Simulation summary

TaIn [P4/nmm] by r2SCAN → computed energy band gap 0.00 eV
Ba2Sr2O(O2)3 [Pmma] by r²SCAN+rVV10 → computed energy band gap 3.43 eV
Sr3Sn4As4 [C2/m] by r²SCAN+rVV10 → computed energy band gap 0.00 eV
Cd₃AsCl₃ [Pm] by HSE06 → computed energy band gap 1.73 eV
LuHf₂Pt₃Sn₂Bi [C222₁] by r2SCAN → computed energy band gap 0.86 eV
AgBeGaTe₃ [Cc] by HSE06 → computed energy band gap 1.82 eV
CdSc₄Hf(AsO₄)₆ [C2] by evGW0 → computed energy band gap 6.15 eV
Cs₅As₃O₁₀ [C2] by HSE06 → computed energy band gap 5.31 eV